Computed values

| Crystal | Symmetry | Functional | Elastic constant (C46) [GPa] |
|---|---|---|---|
| Al₈O₅(BO₄)(BO₃)₃ | No. 12 | DFT (r2SCAN) | 2.6 |